The reaction HfCp2Cl2 → C10H9Cl2Hf* + H* (by C-H scission; HfCp2Cl2 = dichlorobis(cyclopentadienyl)hafnium) at a full inhibitor layer of bis(dimethylamino)dimethylsilane (bound by SiMe2(NMe2)2 → SiC4H12N* + C2H6N*; 1.3 per nm²) on clean tungsten (110) surface (in-plane cell area 1.48 nm², pressure of the gas 10 Pa) was studied in transition-state theory on optB88-vdW//r²SCAN+rVV10 (remark: not checked against measurements; assumes that the H is carried off; the inhibitors move aside, over an unknown barrier; with estimated vibrations), where its lg(r_net / s⁻¹) per site, competing pathways excluded, T = 150 °C equals -12.3, its lg(r_net / s⁻¹) per site, competing pathways excluded, T = 250 °C equals -10.3 and its lg(r_net / s⁻¹) per site, competing pathways excluded, T = 350 °C equals -8.9.
The reaction O-[C4H12NSi]* + HfCpCl3 → O-Hf(C5H5)Cl2* + [C4H12NSi]Cl (HfCpCl3 = trichloro(cyclopentadienyl)hafnium) at a full inhibitor layer of bis(dimethylamino)dimethylsilane (bound by SiMe2(NMe2)2 + H* → SiC4H12N* + C2H7N; 1.7 per nm²), less one molecule per cell, on amorphous HfO₂ with 6.7 OH/nm² (in-plane cell area 1.19 nm², pressure of the gas 10 Pa) was studied in transition-state theory on ωB97M-V//r²SCAN+rVV10 (remark: not checked against measurements; one patch of a glass that a learned potential made; with estimated vibrations), where its lg(r_net / s⁻¹) per site, competing pathways excluded, T = 150 °C equals -16.8, its lg(r_net / s⁻¹) per site, competing pathways excluded, T = 250 °C equals -13.7 and its lg(r_net / s⁻¹) per site, competing pathways excluded, T = 350 °C equals -11.9.
The reaction [C6H15O3Si]* + Ru(tmm)(CO)3 → [C6H15O3Si]Ru(tmm)(CO)2* + CO (Ru(tmm)(CO)3 = tricarbonyl(trimethylenemethane)ruthenium) at a full inhibitor layer of trimethoxy(propyl)silane (bound by Si(nPr)(OMe)3 → SiC6H15O3* + ½ H2; 1.8 per nm²) on clean platinum (111) surface (in-plane cell area 1.67 nm², pressure of the gas 10 Pa) was studied in transition-state theory on optB88-vdW//r²SCAN+rVV10 (remark: not checked against measurements; an unconfirmed saddle; with estimated vibrations), where its lg(r_net / s⁻¹) per site, competing pathways excluded, T = 150 °C equals -14.8, its lg(r_net / s⁻¹) per site, competing pathways excluded, T = 250 °C equals -12.3 and its lg(r_net / s⁻¹) per site, competing pathways excluded, T = 350 °C equals -10.6.
Within transition-state theory on r²SCAN+rVV10, the reaction N-H* + BuCHCH2 → N-(BuCHCH2·H)* (BuCHCH2 = 1-hexene) on amorphous Si₃N₄ with surface densities of 4.3 NH₂ and 4.3 NH per nm² (in-plane cell area 1.16 nm², pressure of the gas 10 Pa) (remark: this method missed its lab check on sticking probabilities; its edge-sharing tetrahedra may be unusually reactive; one patch of a glass that a learned potential made; the slab has a lower form) is found to have a lg(r_net / s⁻¹) per site, competing pathways excluded, T = 150 °C of -18.5, a lg(r_net / s⁻¹) per site, competing pathways excluded, T = 250 °C of -15.4, a lg(r_net / s⁻¹) per site, competing pathways excluded, T = 350 °C of -13.3 and a lg(r_net / s⁻¹) per site, competing pathways excluded, T = 450 °C of -11.7.